DFT results

Task: estimate the MACE-MPA-0 (machine-learned potential) result for Co3Cu (space group Pm-3m).
Answer: formation energy 0.13 eV/atom

Q: What does revPBE give for Pt6NiPdSi8 (space group Pm) (remark: doubtful: it includes the strain energy of another functional's geometry)?
A: The formation energy is -0.60 eV/atom.

Q: What does PBEsol give for YLuO3 (space group #161) (remark: doubtful: it includes the strain energy of another functional's geometry)?
A: The formation energy is -3.59 eV/atom.

Q: What does PET-OMat-S (machine-learned potential) give for LiYAlSi2 (space group Imm2)?
A: The formation energy is -0.35 eV/atom.

Q: What does PBEsol give for Ta2C (space group #162)?
A: The formation energy is -0.62 eV/atom.
Measurements on Ta2C (P-3m1) find a formation enthalpy of -197.5 kJ/mol, or -0.6823 eV/atom (298 K).

Q: What does MACE-MPA-0+D3(BJ) (machine-learned potential) give for ordered CdBiO2Br0.5Cl0.5 (space group #6)?
A: The formation energy is -1.39 eV/atom.

Q: What does RPBE+D3 give for ordered Sn0.5Ge0.5O2 (space group #113) (remark: doubtful: it includes the strain energy of another functional's geometry)?
A: The formation energy is -1.53 eV/atom.

Task: estimate the PBE result for TaNbCP (space group P-6m2).
Answer: formation energy -0.14 eV/atom

Q: What does PBE+D3(BJ) give for a sheet of TaMoS2Te2 (space group #8) (1 layer)?
A: The formation energy is -0.52 eV/atom.

Task: estimate the PBE result for TiPdGe (space group P-62m) (remark: doubtful: it includes the strain energy of another functional's geometry).
Answer: formation energy -0.64 eV/atom

Q: What does r2SCAN give for TaAs2 (space group C2/m) (remark: doubtful: it includes the strain energy of another functional's geometry)?
A: The formation energy is -0.53 eV/atom.

Q: What does LDA give for ScSnGeSbSeS4 (space group P3m1) (remark: doubtful: it includes the strain energy of another functional's geometry)?
A: The formation energy is -0.73 eV/atom.

Task: estimate the PET-OMat-S (machine-learned potential) result for HFeSe2 (space group Pnnm).
Answer: formation energy -0.12 eV/atom

Task: estimate the PBE result for AuCd3 (space group #221) (remark: doubtful: it includes the strain energy of another functional's geometry).
Answer: formation energy -0.08 eV/atom

Q: What does optB86b-vdW give for In3PAsSb (space group #8) (remark: doubtful: it includes the strain energy of another functional's geometry)?
A: The formation energy is -0.12 eV/atom.

Q: What does SevenNet-l3i5 (machine-learned potential) give for Ga4AlP5 (space group Imm2)?
A: The formation energy is -0.47 eV/atom.

Task: estimate the PBEsol result for TiTa2Ru3 (space group P4/mmm).
Answer: formation energy -0.44 eV/atom

Q: What does PW91 give for RuNi (space group #166) (remark: doubtful: it includes the strain energy of another functional's geometry)?
A: The formation energy is 0.17 eV/atom.

Task: estimate the PBE result for Cr4Fe3RuN2 (space group #139) (remark: doubtful: it includes the strain energy of another functional's geometry).
Answer: formation energy -0.15 eV/atom

Q: What does optB88-vdW give for Ta2AsP (space group Pc)?
A: The formation energy is -0.69 eV/atom.

Task: estimate the MACE-MPA-0+D3(BJ) (machine-learned potential) result for a sheet of ordered Sn0.5Ge0.5Bi2Se4 (space group #8) (1 layer).
Answer: formation energy -0.36 eV/atom

Task: estimate the PBEsol result for ordered Sn0.0625Ge0.0625Si0.875 (space group #8).
Answer: formation energy 0.05 eV/atom

Task: estimate the r2SCAN result for Ga4YInAl4N10 (space group #6) (remark: doubtful: it includes the strain energy of another functional's geometry).
Answer: formation energy -0.73 eV/atom

Task: estimate the MS2 result for TaMo3S4Se4 (space group #156) (remark: doubtful: it includes the strain energy of another functional's geometry).
Answer: formation energy -0.80 eV/atom

Q: What does PBE+D3(BJ) give for Tl2O (space group R-3m)?
A: The formation energy is -0.57 eV/atom.
In experiments on Tl2O (R-3m), the formation enthalpy is -175.3 kJ/mol (298 K).

Q: What does PBEsol give for TaNbN (space group #156)?
A: The formation energy is -0.97 eV/atom.

Task: estimate the optB86b-vdW result for chalcopyrite AgInSe2 (space group I-42d) (remark: doubtful: it includes the strain energy of another functional's geometry).
Answer: formation energy -0.35 eV/atom
In experiments on AgInSe2 (I-42d), the formation enthalpy is -241.8 kJ/mol, or -0.6265 eV/atom.

Q: What does PET-OMat-S (machine-learned potential) give for PbSn4SeTe4 (space group #139)?
A: The formation energy is -0.34 eV/atom.

Task: estimate the r2SCAN result for Fe2CoPt2Ni3 (space group #12) (remark: doubtful: it includes the strain energy of another functional's geometry).
Answer: formation energy -0.19 eV/atom

Q: What does SCAN give for Mg3Sb2 (space group #224)?
A: The formation energy is -0.30 eV/atom.
In the lab, Mg3Sb2 (hexagonal, P-3m1) shows a formation enthalpy of -0.6219 eV/atom (298 K).

Q: What does MACE-MPA-0 (machine-learned potential) give for a sheet of Cu4SO3 (remark: doubtful)?
A: The formation energy is -0.30 eV/atom.

Q: What does LDA give for Si2Ge3C7 (space group #8) (remark: doubtful: it includes the strain energy of another functional's geometry)?
A: The formation energy is 0.69 eV/atom.